Q: What does HSE06 give for a rhodium atom occupying a tantalum lattice site in anosovite-type Ta3N5 (on the 8f site with 6 N neighbours at a mean 2.09 Å) (remark: less sure for a partly filled d or f shell; a charge may not be stable)?
A: The charge-state transition level (4+/3+) referenced to the VBM is 0.56 eV, the charge-state transition level (4+/3+) under the CBM is 1.71 eV, the charge-state transition level (3+/2+) referenced to the VBM is 0.61 eV and the charge-state transition level (3+/2+) under the CBM is 1.66 eV.

Task: estimate the HSE06 ΔSCF on r2SCAN geometries result for the metal atom (of those within 4 Å) whose 1s level changes most at an O vacancy (charge +2) in amorphous In-Ga-Zn-O (In:Ga:Zn = 2:3:1) (remark: not checked against measurements; a learned potential made the glass; without the cell's charged background, about 0.2 eV higher per unit of positive charge; some sites include a lasting rearrangement of the glass).
Answer: Ga 2p XPS binding-energy shift from the element's average in the defect-free film (mean over 18 Ga-occupied sites) 0.40 eV, Ga 2p BE shift vs. the defect-free film's Ga mean (lowest of 18 Ga sites) -0.44 eV, Ga 2p binding energy minus its mean over Ga atoms in the defect-free film, highest of 18 sites where the atom in question is Ga 1.19 eV, In 3d XPS binding-energy shift from the element's average in the defect-free film (mean over 14 In-occupied sites) 0.56 eV, In 3d BE shift vs. the defect-free film's In mean (lowest of 14 In sites) -0.26 eV and In 3d binding energy minus its mean over In atoms in the defect-free film, highest of 14 sites where the atom in question is In 1.18 eV

Task: estimate the rev-vdW-DF2 result for adsorbed O2 on clean IrO2(110) (coverage 0.83 per nm², intact) (remark: the thin slab distorts).
Answer: length of the shortest adsorbate-to-surface O-Ir bond 1.99 Å

Q: What does LAK ΔSCF on r2SCAN geometries give for the O atom (of those within 4 Å) whose 1s level changes most at an O vacancy (charge +2) in amorphous InGaO_x (In/Ga = 1/1) (remark: not checked against measurements; a learned potential made the glass; without the cell's charged background, about 0.2 eV higher per unit of positive charge; some sites aren't minima in HSE06; some sites include a lasting rearrangement of the glass)?
A: The average O 1s chemical shift from the mean oxygen binding energy in the defect-free film (38 sites) is 0.34 eV, the lowest O 1s core-level shift among 38 sites, relative to the mean O 1s binding energy of the defect-free film is -0.83 eV, the O 1s core-level binding energy shift relative to the O average in the defect-free film (maximum over 38 sites) is 1.26 eV, the mean core-level binding-energy shift ΔE_B of O 1s (10 sites bonded to 2 In and 1 Ga, zero at the O average of the defect-free film) is 0.22 eV, the mean core-level binding-energy shift ΔE_B of O 1s (3 sites bonded to 2 In and 2 Ga, zero at the O average of the defect-free film) is 0.95 eV and the mean O 1s core-level binding-energy shift over the 3 sites bonded to 3 In (relative to the O mean in the defect-free film) is -0.14 eV.

Q: What does rev-vdW-DF2 give for adsorbed cyclic CH(SiCl)CHCHCHCH on the Ti5Si3(0001) surface exposing both Si and Ti (remark: the program warned about an electronic state; some starts fell apart, so it may be short-lived)?
A: The d(Cl_ads–Ti_surf), shortest is 2.62 Å, the d(Si_ads–Ti_surf), shortest is 2.41 Å, the shortest Si(adsorbate)–Si(surface) bond length is 2.53 Å, the d(C_ads–Ti_surf), shortest is 2.05 Å, the d(C_ads–Si_surf), shortest is 2.11 Å and the length of the Cl–Si bond in the adsorbed state is 2.31 Å.

Task: estimate the r2SCAN+rVV10 result for the reaction Mn* + NbF5(g) → [1 Nb in Mn's place, with 3 F adsorbed]* + MnF2(g) at a top Mn atom (originally bonded to 5 O) on bare MnO(100) (1.35 nm² cell) (remark: not checked against measurements).
Answer: ΔE_rxn of the conversion -0.26 eV

Task: estimate the HSE06 on r2SCAN geometries result for an In atom (bonded to 5 O at 2.09 to 2.27 Å) in amorphous InZnO_x (In/Zn = 1/1) (defect-free, quenched sample 5) (remark: such values missed their lab check, which had only other elements; a learned potential made the glass).
Answer: ¹¹⁵In quadrupole coupling C_Q (eQV_zz/h) -283 MHz

Task: estimate the r²SCAN result for monolayer Si2STe in the SnS structure, Si and S on top, Si and Te at the bottom (relaxed from a polar start) (remark: not checked against measurements; another form is lower than the polar one).
Answer: unit-cell length along the armchair direction 4.811 Å, lattice constant along the zigzag direction 3.671 Å, height difference h between the uppermost and lowermost atomic planes 2.54 Å, polar cation displacement along the armchair direction 0.728 Å and electrostatic potential difference (top vacuum minus bottom vacuum) -0.186 V

Q: What does rev-vdW-DF2//r2SCAN+rVV10 give for 0.7 nm⁻² HF adsorbed on β-Si3N4(0001) with 6.0 nm⁻² NH2 and 6.0 nm⁻² NH (1.50 nm² cell)?
A: The change in the vacuum level from the unmodified surface, with potentials aligned deep in the slab is 0.25 eV.

Q: What does r²SCAN give for TaAl3 [I4/mmm, No. 139] (D022 structure, in shear on (110) along [1-10], other stresses relaxed) (remark: past the first instability in r2SCAN)?
A: The ε_⊥ (normal to the slip plane) at shear strain γ = 17.5% is -0.4 %, the ε_⊥ (normal to the slip plane) at shear strain γ = 18.8% is -0.5 %, the ε_⊥ (normal to the slip plane) at shear strain γ = 21% is -0.7 % and the ε_⊥ (normal to the slip plane) at shear strain γ = 24.5% is -1.4 %.

Q: What does PBE0-D4//rev-vdW-DF2 give for gaseous AuC10H17N2 in the saturated vapor over solid Au2(C10H17N2)2 (C10H17N2 has SMILES CC1(C)CC2CC(C)(C)[N-]C2=N1) (molecular crystal, space group Pbca, 4 formula units per primitive cell) (remark: the same calculation in rev-vdW-DF2 missed its lab check on differences between like compounds; melting and decomposition are ignored; this method overstates metal-organics' vapor pressures, on average over tenfold)?
A: The mole fraction at the temperature giving a vapor pressure of 1 Torr is 1.5e-21.

Q: What does HSE06 give for a bismuth atom occupying a selenium lattice site in ZnSe (remark: not checked against measurements)?
A: The emission linewidth at 300 K for hole capture by the -1 charge state is 0.32 eV.

Q: What does r²SCAN give for an O atom (bonded to 1 In, 1 Ga and 1 Zn; to 2 In, 1 Ga and 1 Zn without the defect; 2.29 Å from the defect) at an O vacancy with one H 3.3 Å away (charge -1; as H on metal; the missing O was bonded to 2 Ga and 1 Zn; the metals nearest to the vacant site are Ga at 1.6 Å, In at 2.0 Å, Ga at 2.2 Å, Zn at 3.3 Å and In at 3.7 Å) in amorphous In-Ga-Zn-O (In:Ga:Zn = 10:1:1) (remark: such values missed their lab check; a learned potential made the glass; it may ionize in a larger cell; metals trap two of the electrons, and in HSE06 such forms are almost never as stable as charge +1; includes a lasting rearrangement of the glass)?
A: The C_Q (e²qQ/h) of ¹⁷O is -5.87 MHz and the EFG tensor asymmetry is 0.63.

Task: estimate the r2SCAN on r2SCAN+rVV10 geometries result for a C atom (in C3H9Si; bonded to 3 H and Si; one of 3 alike) of reacted SiHMe3 (split into C3H9Si (on O) and H (on La)) on pristine (0001) facet of hexagonal-phase La2O3 (coverage 0.83 per nm²) (remark: other products may be lower).
Answer: ground-state partial charge on C from Bader analysis -0.77 e and peak-to-peak variation of the initial-state carbon 1s shift among like atoms 0.15 eV

Task: estimate the PW6B95-D3(BJ)//ωB97X-D3(BJ) result for the product complex for the gas-phase ligand-exchange reaction In(CH3)F2 + Al(CH3)3 → In(CH3)2F + Al(CH3)2F (singlet) (remark: not checked against measurements).
Answer: ΔH_298 with respect to the isolated reactants -321.3 kJ/mol

Q: What does HISS give for an As dangling bond (backed by one Al, one Ga and one In) with added NH2 near the interface of Al2O3 on As-terminated In0.5Ga0.5As(001) (1.1 Å into the In0.5Ga0.5As from interface 1, the upper As-terminated (001) face of In0.5Ga0.5As against Al2O3) (remark: one site in one model; the site was built around H, so may be tight; a lower structure may be missing; the passivant also bonds to other atoms; not checked against measurements)?
A: The NH2 binding energy (positive = bound) vs. the free radical, charge state 0 before and after is 2.84 eV, the E_b (positive = bound) vs. free NH2 radical, E_F = E_VBM of In0.5Ga0.5As is 2.16 eV, the NH2 binding energy vs. the free radical, positive when bound, E_F at In0.5Ga0.5As mid-gap is 2.58 eV and the E_b (positive = bound) vs. free NH2 radical, E_F = E_CBM of In0.5Ga0.5As is 2.77 eV.